Calculated properties

IrGeSe, (001)-cut slab, about 14 Å thick (on the ordered crystal's own axes), with Te for the outermost Se by rev-vdW-DF2 -> vacuum work function 4.8 eV
La₂GeI₂, selenium replacing iodine in a sheet, 1 in 14 by HSE06 (remark: doubtful) -> vacuum work function 5.0 eV
ZrRh3Zn2 (P-3m1), (10-10) surface, 7.5 Å film by HSE03 -> vacuum work function 3.9 eV
Y₅RuAg₄, (101)-cut slab, about 10 Å thick (on the ordered crystal's own axes), with Cu for the outermost Ag by rev-vdW-DF2 -> vacuum work function 3.6 eV